With PBEsol, we obtain for D019 WCo3 (P63/mmc) (+1.2% biaxial strain in the (0001) plane) a lattice constant a of 5.107 Å, a lattice constant c of 4.016 Å, a density of 13.21 g/cm³, a mean distance to the nearest neighbour of 2.478 Å, a shortest distance from Co to its first shell of neighbours of 2.466 Å and a longest distance from Co to its first shell of neighbours of 2.628 Å. In the lab, unstrained WCo3 (DO19, P63/mmc) shows a = 5.12, c = 4.12 Å.
Calculations on Ba2CuOsO6 (I4/m) (-1.5% biaxial strain parallel to (001)) with PBEsol yield a lattice constant a of 5.501 Å, a lattice constant c of 8.750 Å, a density of 7.830 g/cm³, a mean distance to the nearest neighbour of 2.092 Å, a shortest distance from O to its first shell of neighbours of 1.907 Å and a longest distance from O to its first shell of neighbours of 2.016 Å.
With HSE06+D3, we obtain for C3H3N7S3 (P-1) a lattice constant a of 5.098 Å, a lattice constant b of 9.654 Å, a lattice constant c of 10.34 Å, a density of 1.697 g/cm³, a mean distance to the nearest neighbour of 1.292 Å and a shortest distance from H to its first shell of neighbours of 1.028 Å.
Calculations on tetragonal CsReO4 (I4_1/amd) (pressurized to 4 GPa) with PBEsol yield a lattice constant a of 5.556 Å, a lattice constant c of 14.23 Å, a density of 5.795 g/cm³, a shortest distance from Cs to its first shell of neighbours of 2.912 Å, a longest distance from Cs to its first shell of neighbours of 2.912 Å and a change in volume of -13.52 %. Experiment gives CsReO4 (orthorhombic H0_4, Pnma) at ambient pressure a density of 4.99 g/cm³.